Computed values

1. Hf2Mn3Ge [P63/mmc]: DFT-r2SCAN (remark: doubtful) volume 16.1 Å³/atom
2. EuCu2Si2 [I4/mmm, no. 139]: DFT-PBEsol volume 15.9 Å³/atom
3. Sc3IrGa5 [P-62m, no. 189]: DFT-r2SCAN volume 17.4 Å³/atom
4. Sc4AsTeSe3 [Cm, no. 8]: DFT-HSE06 volume 23.3 Å³/atom